HSE06@PBE run on Rb2BrI (P4/mmm), (110) surface, 14.2 Å film finished: calculated electronic band gap = 5.02 eV
r²SCAN run on Ge3Si3N8 (C2), In substituting for Si (site 2 of 2), 1 in 6 finished: unit-cell parameter a = 9.598 angstrom, lattice constant b = 6.679 angstrom, unit-cell parameter c = 6.777 angstrom, average distance from the impurity site to the 4 nearest atoms = 2.079 angstrom, per-atom volume change ΔV/V0 = 4.880 %
r²SCAN run on β-Cu2P2O7 (110), 10.4 Å film finished: magnetic moment = 0.18 μB/atom
HSE06 run on GaIn2As3 (11-20) (P3m1, no. 156), 6.4 Å film finished: calculated minimum vertical band gap = 1.423 eV
PBEsol run on MnNiF4 (Cmmm), neutral F vacancy (next to 1 Mn and 2 Ni), 24-atom cell finished: calculated E_gap (HOMO-LUMO) = 0.466 eV
r²SCAN run on Mo2W3 (010) (Fmmm, no. 69), 4.5 Å film (remark: doubtful: it includes the strain energy of another functional's geometry) finished: surface energy γ = 3.17 J m-2
PBE run on HfIr3Rh3As4 (Amm2) finished: atomic volume = 15.9 Å³/atom
optB88-vdW run on MgSb2 (010) (P21/m, no. 11), 6.0 Å film finished: density of states N(E) averaged over approximately EF ± 0.2 eV = 0.346 states/eV per atom